First-principles data

* CaCl6Cs2Ge (Fm-3m): r2SCAN+rVV10 enthalpy of formation -2.1 eV per atom
* N5TaTi4 (I4/m), spin-orbit: if heavy: Eliashberg theory (on r2SCAN's linear response, with PBEsol's spin-orbit correction) isotropic Migdal–Eliashberg critical temperature 15.4 K, anisotropic Eliashberg Tc (r2SCAN, with any spin-orbit correction) 15.3 K, EPC constant λ 0.92, logarithmic moment ω_log of the Eliashberg spectral function at the r2SCAN level, after any spin-orbit correction 27.3 meV, Sommerfeld constant from r2SCAN with any spin-orbit coupling correction included 18.09 mJ/(mol K²), clean-limit λL (r2SCAN, SOC-corrected where applicable) 38 nm
* MgTiB4 (P6/mmm), spin-orbit: if heavy: DFT-r2SCAN minimum over directions of the phonon-limited resistivity ρ at room temperature (r2SCAN, with SOC correction if any) 7.29 μΩ-cm, r2SCAN electrical resistivity anisotropy ratio (max/min, including any SOC correction) 5.00, phonon-limited resistivity at 77 K from the Ziman formula (r2SCAN, including any spin-orbit correction) 0.15 μΩ-cm, temperature coefficient of resistivity (TCR) due to electron-phonon scattering at room temperature 0.635 % per K, electron transport relaxation time τtr at room temperature (Drude model, r2SCAN, incl. any SOC correction) 27.1 fs, plasma frequency (r2SCAN, with any SOC correction) 4.26 eV
* Tc2OsC (P-6m2): DFT-PBEsol density ρ 14.01 g cm⁻³, energy above the convex hull of competing phases 8 meV atom⁻¹, DOS at EF 0.47 per eV per atom